Calculated properties

- Co9Ta2Ti in #156: SevenNet-0 (machine-learned potential) elastic constant C44 24.73 GPa, Poisson's ratio (Hill average) 0.402
- alpha-Ga2O3: PBE elastic constant C44 70.95 GPa, Poisson's ratio (Hill average) 0.310, longitudinal speed of sound in a polycrystal 7.137 km/s, transverse speed of sound in a polycrystal 3.744 km/s, elastic Debye temperature 577.5 K [experiment: Ga2O3 (C2/m): Debye temperature 738 K; Ga2O3 (β, C2/m): Poisson's ratio 0.295 (Voigt average from measured single-crystal stiffnesses)]